{"formula": "hexagonal Sn₂MnSc₆", "sg": "P6̄2m", "xc": "r2SCAN + SOC", "orbital contribution to the Mn magnetic moment with spins oriented along the c axis [Bohr magnetons]": 0.011, "orbital moment μL of Mn for spins parallel to the a axis [Bohr magnetons]": 0.009}
{"formula": "monoclinic Pt₃FeNb", "sg": "C2/c", "xc": "r2SCAN + SOC", "Fe orbital moment for magnetization along the b axis [Bohr magnetons]": 0.057, "orbital moment of Nb with magnetisation in the [0.54 0 1] direction [Bohr magnetons]": -0.026, "orbital moment of Fe with magnetisation in the [0.54 0 1] direction [Bohr magnetons]": 0.054}